Simulation summary

| compound | space group | case | method | remark | result |
|---|---|---|---|---|---|
| wurtzite GaN | P63mc | C on N's site next to Cd on Ga's site | HSE | C_N–Cd_Ga(+4) may not be converged | net spin moment (charge +4) 0 μB |
| monoclinic ZrO2 | - | hydrogen in an interstitial position neighboring magnesium substituting for zirconium | HSE | the host may rearrange around Mg_Zr–H_i(+1) | net spin moment (charge +1) 0 μB |